Simulation summary

Q: What does DD-RSH-CAM give for an Ag_Ti center in rhombohedral BTO?
A: The distance from the Ag atom to its nearest neighbour, O (charge -3) is 2.28 Å and the displacement of the Ag atom from the lattice site (charge -3) is 0.10 Å.

Task: estimate the r2SCAN meta-GGA result for an Ag_i center in o-hafnia (space group Pca21) (remark: this charge state isn't settled).
Answer: distance from the Ag atom to its nearest neighbour, O (charge -5) 2.22 Å